DFT results

| Compound | Case | Functional | Remark | C_Q(¹⁷O) [MHz] |
|---|---|---|---|---|
| amorphous In-Ga oxide (In:Ga = 1:5) | O atom (bonded to 3 Ga; 3.14 Å from the defect) at interstitial H (charge -1; as a hydroxyl; nearest metals Ga at 2.4 Å, Ga at 2.7 Å, In at 2.7 Å, Ga at 2.8 Å and In at 3.2 Å) | HSE06 on r2SCAN geometries | such values missed their lab check; a learned potential made the glass; it may ionize in a larger cell; metals trap two of the electrons, and in HSE06 such forms are almost never as stable as charge +1 | 4.46 |